| Crystal | Space group | Theory | Bulk modulus [GPa] |
|---|---|---|---|
| Sc2IrCrO8 | Cmmm | DFT (PBEsol) | 204 |